OH-terminated amorphous InGaZnO₄ (6.9 OH nm⁻²), surface In atom (bonded to 4 O, and to Cl of the adsorbate; 1.3 Å below the adsorbate-free surface's top heavy atom) beside reacted SiMe3Cl (split into C3H9Si (on O) and Cl (on In)), surface concentration Γ = 0.86 nm⁻²; PBEsol ΔSCF on r2SCAN+rVV10 geometries (remark: its lab check passed, but had no case like this; one small patch, and a learned potential made the glass; the surface is metastable, as it has a lower form; its calibration, in a metal, may not carry over; other products may be lower); core-level In 3d5/2 binding energy (from the vacuum level of the adsorbate-free surface, calibrated to one measured line) 449.54 eV
pristine bixbyite-type In₂O₃(111), surface In atom (bonded to 4 O, and to Cl of the adsorbate; 1.0 Å below the adsorbate-free surface's top heavy atom) beside reacted MoO2Cl2 (split into ClMoO2 (on In and O) and Cl (on In)), surface concentration Γ = 0.56 nm⁻²; r2SCAN ΔSCF on r2SCAN+rVV10 geometries (remark: its lab check passed, but had no case like this; its calibration, in a metal, may not carry over; other products may be lower); core-level In 3d5/2 binding energy (from the vacuum level of the adsorbate-free surface, calibrated to one measured line) 449.92 eV